Simulation summary

With PET-OMat-S (machine-learned potential), we obtain for BaPb2S3 in No. 164 a cell volume per atom of 29.2 Å3/atom.
Calculations on Li2ScO6I in No. 148 (pressurized to 8 GPa) with revTPSS yield a cell volume per atom of 10.1 Å3/atom.
With r2SCANh, we obtain for Ag2AuCoO4 in No. 6 (remark: doubtful: it relaxed to a cell whose proportions differ from the given one's by over 8%) a cell volume per atom of 14.3 Å3/atom.
With DFT-HSE06, we obtain for Zr2AuZn in Cmmm a cell volume per atom of 19.1 Å3/atom.
With DFT-PBEsol, we obtain for Sc2CuAgSn2S6 in Cm a cell volume per atom of 20.4 Å3/atom.
With r2SCAN+D3(BJ)-ATM, we obtain for CdAl2SeTe3 in No. 1 a cell volume per atom of 30.7 Å3/atom.
With DFT-PBEsol, we obtain for Ru2Rh in No. 155 a cell volume per atom of 13.4 Å3/atom.
With mBEEF, we obtain for Cd2ZnSeS2 in No. 36 a cell volume per atom of 24.9 Å3/atom.